First-principles data

## MnTiSr2O6 (space group Fm-3m), under biaxial strain of -2.4% in the (001) plane
LDA results
net spin moment: 0.3 μ_B/atom